zinc blende Al0.75Sc0.25N with Zr on 6.25% of the cation sites and compensating vacancies on 2.08% of the cation sites, stress-free, one quasi-random Al32Sc12Zr3N48 cell | DFT-PBEsol (remark: the same calculation in HSE06 missed its lab check) | calculated band gap (counting any defect levels): 1.66 eV
perovskite SrTiO3 with 1 Mg for Ti and 1 W for Ti in 4 formula units, lowest arrangement found, stress-free, space group P-1 | DD-PBE0 on r²SCAN+rVV10 geometries (remark: not checked against measurements; its symmetry isn't settled) | calculated band gap: 3.86 eV
P42/nmc tetragonal Hf0.5Zr0.5O2, Pb on 3.12% of cation sites, compensating O vacancies on 1.56% of O sites, 0 GPa, Zr16Hf15PbO63 quasirandom supercell, single configuration | HSE06 on r²SCAN+rVV10 geometries (remark: not checked against measurements) | calculated band gap (counting any defect levels): 4.41 eV
layered hexagonal Al0.67Sc0.33N with Ti donors on 6.25% of the cation sublattice and compensating metal-site vacancies on 2.08% of it, flat layers imposed, 0 GPa, Al28Sc16Ti3N48 quasirandom supercell, single configuration | DFT-PBEsol (remark: the same calculation in HSE06 missed its lab check) | calculated band gap (counting any defect levels): 1.23 eV
antipolar orthorhombic (Pbca) ZrO2 with In on 3.12% of the cation sites and Nb on 3.12% of the cation sites, stress-free, one quasi-random Zr30InNbO64 cell | HSE06 on r²SCAN+rVV10 geometries (remark: not checked against measurements) | calculated band gap (counting any defect levels): 4.73 eV
ZrO2:Sr (Pca2₁, 3.12% cation-site substitution, 1.56% of O sites vacant for charge balance), (111) layer under equibiaxial strain of 0%, one Zr31SrO63 special quasi-random cell, domain-wall-free switching with interchange of spacer and polar sublayers | HSE06 on r²SCAN+rVV10 geometries | calculated band gap (at the transition state): 5.26 eV
cerium-doped HfO2 in the polar Pca2_1 phase, Ce on 37.5% of cation sites, 0 GPa, Hf20Ce12O64 quasirandom supercell, single configuration | DFT-HSE06 (remark: not checked against measurements; the polar phase is strongly distorted) | calculated band gap (counting any defect levels): 3.84 eV
wurtzite GaN with La on 41.7% of the cation sites, stress-free, one quasi-random Ga28La20N48 cell | HSE06 on r²SCAN+rVV10 geometries (remark: this method missed its lab check) | calculated band gap (counting any defect levels): 2.04 eV
wurtzite AlN with Sc on 8.33% of the cation sites, (0001) film at -2% biaxial strain, one quasi-random Al44Sc4N48 cell, lowest unconstrained path found for polarization reversal in 48 formula units | HSE06 on r²SCAN+rVV10 geometries | calculated band gap (at the transition state): 5.07 eV
perovskite SrTiO3:La,Al (1 La_Sr + 1 Al_Ti per 4 f.u.), most stable candidate in the search, -2% biaxially strained (111) layer with P1 symmetry | HSE06 on r²SCAN+rVV10 geometries (remark: not checked against measurements; for one orientation of the dopants) | calculated band gap: 3.56 eV
polar orthorhombic (Pca21) ZrO2 with N on 3.12% of the anion sites and compensating vacancies on 1.56% of the O sites, (111) film at 0% biaxial strain, Zr32O61N2 cell | HSE06 on r²SCAN+rVV10 geometries (remark: not checked against measurements) | calculated band gap (counting any defect levels): 4.64 eV
wurtzite GaN co-doped with Ca (25% of cation sites) and Ta (12.5% of cation sites), zero stress, single Ga30Ca12Ta6N48 SQS, homogeneous polarization switching via the nonpolar h-BN-like phase | HSE06 on r²SCAN+rVV10 geometries | calculated band gap (at the transition state): 2.34 eV